DFT results

glassy InGaZnO4, In atom (neighbours O at 2.09, 2.09, 2.15, 2.17 and 2.23 Å; nearest metal Ga at 3.20 Å; 2.42 Å from the defect) at interstitial H (charge +1; as a hydroxyl; nearest metals In at 2.4 Å, In at 2.6 Å, Ga at 2.9 Å, In at 3.0 Å and Ga at 3.1 Å) by LAK on r2SCAN geometries (remark: such values missed their lab check, which had only other elements; a learned potential made the glass; the sign means little, as η is near 1) → quadrupole coupling C_Q of ¹¹⁵In -230 MHz, field-gradient asymmetry η 0.93